According to BEEF-vdW, a sheet of PtSSe [C2/m] (2 layers) has an ionization potential of 5.71 eV.
At the DFT-PBEsol level, the (101) facet of SrGaAlSe4 [#125] (12.0 Å film) shows an ionization potential of 5.76 eV.
At the HLE16 level, the (010) facet of CdHg2S3 [#9] (6.2 Å film) shows an ionization potential of 7.18 eV.
At the DFT-HSE06 level, the (0001) facet of Na3Bi [#165] (14.4 Å film) shows an ionization potential of 3.03 eV.
At the DFT-r2SCAN level, the (10-10) surface of Rb2LiCrI6 [P-3m1] (20.5 Å film) shows an ionization potential of 5.47 eV.
At the r²SCAN+D4 level, the (0001) facet of Bi2S3 [#167] (9.3 Å film) shows an ionization potential of 4.89 eV.
At the DFT-PBEsol level, the (100) facet of Al3PAs2 [#5] (17.8 Å film) shows an ionization potential of 5.44 eV.
At the PBEsol+D3 level, the (110) facet of Sr4O3F2 [#12] (10.2 Å film) shows an ionization potential of 3.34 eV.
At the rSCAN level, the (010) facet of anticotunnite Li2S (3.8 Å film) shows an ionization potential of 4.57 eV.
At the rev-vdW-DF2 level, the (100) facet of ordered Ga0.6Al0.4Sb [#5] (19.4 Å film) shows an ionization potential of 5.01 eV.
According to HISS, the (11-20) surface of InAl3PAs3 [R3m] (4.1 Å film) has an ionization potential of 6.36 eV.
At the WC level, the (11-20) facet of Y2SSeH2 [#164] (9.4 Å film) shows an ionization potential of 4.86 eV.
According to DFT-HSE06, a slab model of the (100) surface of Fr2SnI4 (about 12 Å thick (on the ordered crystal's own axes), with Cl for the outermost I) has an ionization potential of 4.95 eV.
According to DFT-HSE06, the (110) facet of K2GeF6 [#225] (8.7 Å film) has an ionization potential of 10.18 eV.
According to DFT-PBEsol, the (010) surface of Ag2TeS3 [Cc] (11.4 Å film) has an ionization potential of 5.09 eV.
At the DFT-r2SCAN level, the (110) facet of BaHfSe3 [#63] (10.0 Å film) shows an ionization potential of 5.37 eV.